Calculated properties

According to DFT-r2SCAN, Hf5C2Ge2Sn in R3m has an E_f of -0.12 eV/atom.
According to MACE-MPA-0 (machine-learned potential), SrYGa in P4/nmm has an E_f of -0.35 eV/atom.
According to DFT-HSE06, Ga5P2As2Sb in R3m has an E_f of -0.40 eV/atom.
At the BLYP level, Sc2Co4BCSi2 in Amm2 shows an E_f of -0.49 eV/atom.
At the BLYP level, the strontium lanthanum oxide Sr3La4O9 in R3 (remark: doubtful: it includes the strain energy of another functional's geometry) shows an E_f of -3.32 eV/atom.
At the r2SCAN+rVV10 level, the copper silicide Cu4Si in I4/m shows an E_f of -0.06 eV/atom.
At the PET-OMat-S (machine-learned potential) level, the sodium zinc phosphide NaZnP in P4/nmm shows an E_f of -0.42 eV/atom.
At the optB88-vdW level, the cesium scandium selenide CsScSe2 in C2/c (remark: doubtful: it includes the strain energy of another functional's geometry) shows an E_f of -1.58 eV/atom.
At the PET-OMat-S (machine-learned potential) level, Hf2PdAu intermetallic in Fm-3m shows an E_f of -0.52 eV/atom.
At the optB88-vdW level, Sc2PtPd intermetallic in P4/mmm shows an E_f of -1.16 eV/atom.
According to PBEsol+D3(BJ), the sodium lithium tin oxide Na2Li2SnO4 in C2/m (remark: doubtful: it includes the strain energy of another functional's geometry) has an E_f of -1.87 eV/atom.
At the r2SCAN+SOC level, V2CN in P3m1 shows an E_f of -0.88 eV/atom.
At the RPA@r2SCAN level, CaYC4 in Cmmm (remark: doubtful: it includes the strain energy of another functional's geometry) shows an E_f of -0.27 eV/atom.
At the DFT-r2SCAN level, Sn2Si4GeC in Cmm2 shows an E_f of 0.34 eV/atom.
According to MACE-MPA-0 (machine-learned potential), RuAuZnSn intermetallic in F-43m has an E_f of 0.07 eV/atom.
According to r2SCAN+SOC, the mercury zinc cadmium selenide Hg2ZnCd3Se6 in P1 (remark: doubtful: it includes the strain energy of another functional's geometry) has an E_f of -0.61 eV/atom.